Computed values

NiAuSb4 (space group P21/c) by r2SCAN => real permittivity ε′ at 633 nm -2.0, ε″(633 nm) 40
RbNpTaO6 (space group Imma) by r2SCAN => electron band mass 3.80 m0
NiCu3Al6 (space group P3m1) by r2SCAN => interband ε2 at 3 eV 25, interband ε2 at 5 eV 6.5
C13H17Cl2N5O2Pt (space group P-1) by r2SCAN+rVV10 => calculated E_gap 1.70 eV
CuZnS2 (space group R3m) by r2SCAN => K0 83 GPa
LaCrSi2 (space group Cmcm) by r2SCAN+SOC => MCA constant 0.10 MJ/m³, magneto-crystalline anisotropy energy E_MCA 0.052 meV per magnetic atom
CsSrPS4 (space group P21/m) by r2SCAN+rVV10 => avg. Bader vol. (Cs) 37.8 Å3, avg. Bader vol. (Sr) 18.7 Å3, avg. Bader vol. (P) 9.8 Å3, avg. Bader vol. (S) 31.9 Å3
quaternary Heusler TaFeCoAl by r2SCAN => avg. Bader vol. (Ta) 14.0 Å3, avg. Bader vol. (Fe) 15.8 Å3, avg. Bader vol. (Co) 15.7 Å3, avg. Bader vol. (Al) 6.6 Å3
CaAu2Zn2Ga (space group P-3m1) by r2SCAN => volume per atom 19.1 Å³/atom
KTlSiSe3 (space group C2/m) by r2SCAN+rVV10 => electric field gradient Vzz at K 1.25 ×10²¹ V/m², potassium electric field gradient (EFG) asymmetry parameter 0.29, absolute value of the nuclear quadrupole coupling constant of potassium 1.83 MHz, highest zero-field quadrupole resonance frequency of the K nuclei 0.927 MHz, electric field gradient Vzz at Tl -9.68 ×10²¹ V/m², thallium electric field gradient (EFG) asymmetry parameter 0.15
YIrPtSi2 (space group P4/nmm) by r2SCAN => interband ε2 at 3 eV 12, interband ε2 at 5 eV 9.1
BaPa4O10 (space group R-3m) by HSE06 => calculated smallest valence-to-conduction band separation at the same k-point 0.75 eV